Calculated properties

r2SCAN+D3(BJ) gives Br substituting for Se in tetragonal V2Se [P4/nmm] (1 in 8) a unit-cell edge length a of 3.131 Å, a lattice parameter c of 9.574 Å, an average of the 5 shortest interatomic distances from the doping site of 2.616 Å and an atomic volume change ΔΩ/Ω0 of 1.142 %.

r2SCAN meta-GGA predicts that Se substituting for Sb (site 1 of 3) in Ga7As4Sb3 [P1] (1 in 6) has a unit-cell edge length a of 4.153 Å, a lattice parameter b of 5.858 Å, a lattice parameter c of 14.96 Å, an average of the 4 shortest interatomic distances from the doping site of 2.594 Å and an atomic volume change ΔΩ/Ω0 of 0.044 %.

r2SCAN meta-GGA predicts that a 2D form of Pd5BiSe2 has a unit-cell edge length a of 4.175 Å and a vertical height h between the lowest and highest atoms of 6.635 Å.

r2SCAN meta-GGA gives Zr2Mo3Ge4 [P21/c] a unit-cell edge length a of 6.846 Å, a lattice parameter b of 6.872 Å, a lattice parameter c of 6.754 Å, a density of 8.452 g/cm3, a mean nearest-neighbor separation of 2.594 Å and a β angle of the conventional unit cell of 109.8 deg.

r2SCAN meta-GGA predicts that orthorhombic TaVGe [Pnma] has a unit-cell edge length a of 6.590 Å, a lattice parameter b of 3.444 Å and a lattice parameter c of 8.001 Å.

r2SCAN meta-GGA gives triclinic Pd8Si2S [P-1] a unit-cell edge length a of 3.939 Å, a lattice parameter b of 5.833 Å and a lattice parameter c of 7.594 Å.

r2SCAN meta-GGA predicts that rhombohedral MgNi2IrO6 [R3] (remark: doubtful) has a unit-cell edge length a of 5.025 Å and a lattice parameter c of 13.62 Å.

r2SCAN meta-GGA gives C substituting for N in tetragonal SrLaRh2N2 [P-4m2] (1 in 8) a unit-cell edge length a of 3.808 Å, a lattice parameter c of 7.610 Å, an average of the 2 shortest interatomic distances from the doping site of 1.837 Å and an atomic volume change ΔΩ/Ω0 of 0.603 %.

r2SCAN meta-GGA predicts that Si substituting for As (site 1 of 3) in tetragonal CaPtAs [I41md] (16.7% Si) has a unit-cell edge length a of 4.184 Å, a lattice parameter c of 43.80 Å, an average of the 3 shortest interatomic distances from the doping site of 2.349 Å and an atomic volume change ΔΩ/Ω0 of -0.794 %.

GGA-PBEsol predicts that Cu substituting for Ni (next to 4 Ir and 8 Ni) in tetragonal IrRhNi2 [P4mm] (1 in 16) has a unit-cell edge length a of 2.654 Å, a lattice parameter c of 6.926 Å, an average of the 12 shortest interatomic distances from the doping site of 2.567 Å and an atomic volume change ΔΩ/Ω0 of 0.244 %.

r2SCAN meta-GGA predicts that Mg substituting for Na in cubic NaLaOsH6 [F-43m] (1 in 8) has a unit-cell edge length a of 7.314 Å, an average of the 12 shortest interatomic distances from the doping site of 2.517 Å and an atomic volume change ΔΩ/Ω0 of -0.553 %.

r2SCAN+rVV10 predicts that Ca substituting for In in trigonal InSiTe3 [P-31m] (1 in 6) has a unit-cell edge length a of 7.085 Å, a lattice parameter c of 7.237 Å, an average of the 6 shortest interatomic distances from the doping site of 3.146 Å and an atomic volume change ΔΩ/Ω0 of 0.770 %.

GGA-PBEsol predicts that a (010) film of ScBiS2 (about 7 Å thick ({11-20} on the underlying hexagonal axes)) has a unit-cell edge length a of 6.294 Å, a lattice parameter b of 8.616 Å, a mean nearest-neighbor separation of 2.530 Å and a vertical height h between the lowest and highest atoms of 5.654 Å.

r2SCAN meta-GGA gives Sb substituting for Mo in hexagonal BaMoO3 [P63/mmc] (1 in 8) a unit-cell edge length a of 5.856 Å, a lattice parameter c of 9.454 Å, an average of the 6 shortest interatomic distances from the doping site of 1.995 Å and an atomic volume change ΔΩ/Ω0 of 1.749 %.

r2SCAN meta-GGA predicts that Zr substituting for Ti in TiNb5 [C2/m] (1 in 4) has a unit-cell edge length a of 4.676 Å, a lattice parameter b of 13.98 Å, a lattice parameter c of 3.317 Å, an average of the 8 shortest interatomic distances from the doping site of 2.934 Å and an atomic volume change ΔΩ/Ω0 of 1.282 %.

r2SCAN meta-GGA predicts that As substituting for Rh in Nb3Rh [Pm-3n] (1 in 8) has a unit-cell edge length a of 5.144 Å, an average of the 12 shortest interatomic distances from the doping site of 2.845 Å and an atomic volume change ΔΩ/Ω0 of -0.231 %.

r2SCAN meta-GGA gives Cd2SSe [P3m1] a unit-cell edge length a of 4.253 Å, a lattice parameter c of 6.937 Å, a density of 5.134 g/cm3, a mean nearest-neighbor separation of 2.577 Å and a shortest interatomic distance d_min of 2.550 Å.

HSE06 hybrid DFT predicts that orthorhombic Mg3ZnO4 [Imm2] has a unit-cell edge length a of 3.479 Å, a lattice parameter b of 8.478 Å and a lattice parameter c of 6.014 Å.

r2SCAN meta-GGA gives Co substituting for Sn in cubic BaSnO3 [Pm-3m] (1 in 8) a unit-cell edge length a of 4.113 Å, an average of the 6 shortest interatomic distances from the doping site of 2.008 Å and an atomic volume change ΔΩ/Ω0 of -1.285 %.

r2SCAN+D3(BJ) gives I substituting for Se (site 2 of 5) in trigonal Hf5S3Se5Te2 [P3m1] (1 in 15) a unit-cell edge length a of 3.754 Å, a lattice parameter c of 31.41 Å, an average of the 3 shortest interatomic distances from the doping site of 2.954 Å and an atomic volume change ΔΩ/Ω0 of 0.755 %.

r2SCAN+rVV10 predicts that Ga substituting for Ge in hexagonal germanium diiodide (GeI2) [P63mc] (1 in 8) has a unit-cell edge length a of 4.212 Å, a lattice parameter c of 13.82 Å, an average of the 6 shortest interatomic distances from the doping site of 2.975 Å and an atomic volume change ΔΩ/Ω0 of -0.444 %.

r2SCAN meta-GGA gives Au substituting for Ni in trigonal RuNiCu8Al2 [P3m1] (1 in 4) a unit-cell edge length a of 4.101 Å, a lattice parameter c of 10.02 Å, an average of the 8 shortest interatomic distances from the doping site of 2.610 Å and an atomic volume change ΔΩ/Ω0 of 1.555 %.

r2SCAN meta-GGA predicts that P substituting for Cd in stannite-type Cu2CdSnTe4 (1 in 4) has a unit-cell edge length a of 6.280 Å, a lattice parameter c of 12.25 Å, an average of the 4 shortest interatomic distances from the doping site of 2.743 Å and an atomic volume change ΔΩ/Ω0 of -0.152 %.

r2SCAN meta-GGA gives rhombohedral Ta4Mo3 [R-3m] a unit-cell edge length a of 4.555 Å and a lattice parameter c of 19.73 Å.

GGA-PBEsol predicts that Ag2Te3S [Cc] has a unit-cell edge length a of 7.128 Å, a lattice parameter b of 12.04 Å, a lattice parameter c of 7.226 Å, a density of 7.313 g/cm3, a mean nearest-neighbor separation of 2.707 Å and a β angle of the conventional unit cell of 112.5 deg.

r2SCAN meta-GGA gives A15 triniobium aluminide a unit-cell edge length a of 5.184 Å. As measured, Nb3Al (Pm-3n) has a = 5.186 Å (A15, ceramic, sintered).

r2SCAN meta-GGA gives monoclinic Sr2N2Cl [C2/c] a unit-cell edge length a of 14.65 Å, a lattice parameter b of 4.105 Å, a lattice parameter c of 6.782 Å, a density of 3.979 g/cm3, a mean nearest-neighbor separation of 2.086 Å and a β angle of the conventional unit cell of 102.4 deg.

r2SCAN meta-GGA predicts that Ni substituting for Fe in Fe2TlS2 [I4/mmm] (1 in 10) has a unit-cell edge length a of 3.642 Å, a lattice parameter c of 13.17 Å, an average of the 4 shortest interatomic distances from the doping site of 2.243 Å and an atomic volume change ΔΩ/Ω0 of 0.393 %.

r2SCAN meta-GGA predicts that vanadium substituting for Ti in tetragonal Ti2In5 [P4/mbm] (1 in 8) has a unit-cell edge length a of 9.996 Å, a lattice parameter c of 2.982 Å, an average of the 12 shortest interatomic distances from the doping site of 2.985 Å and an atomic volume change ΔΩ/Ω0 of -0.886 %.

r2SCAN meta-GGA gives Cl substituting for C in cubic titanium carbide (1 in 27) a unit-cell edge length a of 4.355 Å, an average of the 6 shortest interatomic distances from the doping site of 2.364 Å and an atomic volume change ΔΩ/Ω0 of 1.871 %.

HSE06 hybrid DFT predicts that a 2D form of Ag2CdP2S6 has a unit-cell edge length a of 6.431 Å and a vertical height h between the lowest and highest atoms of 3.522 Å.

r2SCAN meta-GGA predicts that orthorhombic PbSi4 [Imm2] has a unit-cell edge length a of 4.031 Å, a lattice parameter b of 20.30 Å, a lattice parameter c of 5.708 Å, a density of 4.544 g/cm3, a mean nearest-neighbor separation of 2.404 Å and an average distance from Si to its 4 nearest neighbors of 2.446 Å.